DFT results

compound & method & remark & mean effective mass of electrons [m_0] \\
\hline
amorphous InGaZnO4 of low density (5.24 g/cm³) & TASK & a learned potential made the glass; not checked against measurements & 0.339 \\
amorphous oxide of indium and gallium, metal atomic ratio 1:5 & r²SCAN & a learned potential made the glass; not checked against measurements & 0.272 \\